DFT results

Task: estimate the r2SCAN with HSE06 band edges result for Te substituting for As (TeAs) in ZnAs2 in P4_32_12 (8b (0.0, 0.98, 0.87)) (remark: further charges may be stable).
Answer: unpaired-spin count for q = +1 0.00 and unpaired-spin count for q = 0 1

Q: What does r2SCAN with HSE06 band edges give for a Mg vacancy (VMg) in normal spinel Mg2TiO4?
A: The unpaired-spin count for q = -1 is 1 and the unpaired-spin count for q = -2 is 0.00.

Task: estimate the r2SCAN+rVV10 with HSE06 band edges result for a Sr vacancy (VSr) in ordered SrSe0.25S0.75 in C2/m (lattice site 4i, frac. coords [0.37, 0, 0.13]).
Answer: unpaired-spin count for q = +2 0.00, unpaired-spin count for q = -1 1 and unpaired-spin count for q = -2 0.00

Q: What does r2SCAN with HSE06 band edges give for Mg substituting for Y (MgY) in tetragonal YOF in P4/nmm (remark: further charges may be stable)?
A: The unpaired-spin count for q = 0 is 1 and the unpaired-spin count for q = -1 is 0.00.

Task: estimate the r2SCAN with HSE06 band edges result for Ti substituting for Si (TiSi) in spinel Si3N4 (8a position with (x, y, z) = (0.12, 0.12, 0.12)).
Answer: unpaired-spin count for q = 0 0.00 and unpaired-spin count for q = -1 1

Q: What does r2SCAN with HSE06 band edges give for Ni substituting for Cu (NiCu) in argyrodite Cu8SiSe6 in Pmn2_1 (4b (0.19, 0.0, 0.21)) (remark: further charges may be stable; By its imaginary polar vibration the perfect crystal would distort at 0 K, and these numbers are for the undistorted form)?
A: The unpaired-spin count for q = 0 is 1 and the unpaired-spin count for q = -1 is 0.00.

Q: What does r2SCAN with HSE06 band edges give for the Hf self-interstitial (Hf_i) in Hf2ON2 in P1 (remark: further charges may be stable)?
A: The unpaired-spin count for q = -4 is 0.00.

Task: estimate the r2SCAN+rVV10 with HSE06 band edges result for the Se self-interstitial (Se_i) in ordered Cd0.5Zn0.5Se in I-42d.
Answer: unpaired-spin count for q = +2 0.00, unpaired-spin count for q = +1 1 and unpaired-spin count for q = 0 0.00

Q: What does r2SCAN with HSE06 band edges give for an Al vacancy (VAl) in SrAl2S4 in Fddd (Wyckoff site 32h, x = 0.08, y = 0.3, z = 0.25) (remark: further charges may be stable)?
A: The unpaired-spin count for q = +3 is 0.00, the unpaired-spin count for q = +2 is 1, the unpaired-spin count for q = +1 is 0.00, the unpaired-spin count for q = -1 is 0.00, the unpaired-spin count for q = -2 is 1 and the unpaired-spin count for q = -3 is 0.00.

Q: What does r2SCAN with HSE06 band edges give for N substituting for Se (NSe) in Ag3PSe4 in Pmn2_1 (2a position with (x, y, z) = (0, 0.81, 0.07)) (remark: further charges may be stable)?
A: The unpaired-spin count for q = 0 is 1 and the unpaired-spin count for q = -1 is 0.00.

Q: What does r2SCAN with HSE06 band edges give for Al vacancy in Al2Se3 in Cc (site 4a at 0.16 0.4 0.49) (remark: further charges may be stable)?
A: The unpaired-spin count for q = +2 is 1, the unpaired-spin count for q = +1 is 0.00, the unpaired-spin count for q = -1 is 0.00 and the unpaired-spin count for q = -3 is 0.00.

Task: estimate the r2SCAN+rVV10 with HSE06 band edges result for antisite As on the Al sublattice (AsAl) in ordered AlSb0.25As0.75 in P-43m.
Answer: unpaired-spin count for q = +2 0.00, unpaired-spin count for q = +1 1 and unpaired-spin count for q = 0 0.00

Task: estimate the r2SCAN with HSE06 band edges result for N substituting for O (NO) in ordered Zr0.75Ti0.25O2 in I-42m (lattice site 8i, frac. coords [0.22, 0.22, 0.41]).
Answer: unpaired-spin count for q = +3 0.00, unpaired-spin count for q = +2 1, unpaired-spin count for q = +1 0.00 and unpaired-spin count for q = -1 0.00

Task: estimate the r2SCAN+rVV10 with HSE06 band edges result for a K vacancy (VK) in KDyS2 in R-3m.
Answer: unpaired-spin count for q = +1 0.00, unpaired-spin count for q = 0 1 and unpaired-spin count for q = -1 0.00

Q: What does r2SCAN with HSE06 band edges give for a N vacancy (VN) in Hf2N2Se in P6_3/mmc (remark: further charges may be stable)?
A: The unpaired-spin count for q = +3 is 0.00, the unpaired-spin count for q = +2 is 1 and the unpaired-spin count for q = +1 is 0.00.

Q: What does r2SCAN with HSE06 band edges give for antisite Ga on the Ca sublattice (GaCa) in CaGa4O7 in C2/c (remark: further charges may be stable)?
A: The unpaired-spin count for q = +1 is 0.00 and the unpaired-spin count for q = 0 is 1.